Simulation summary

Within optPBE-vdW, Rh3PtGa2 (P2/m, #10) is found to have a volume of 14.5 Å^3/atom.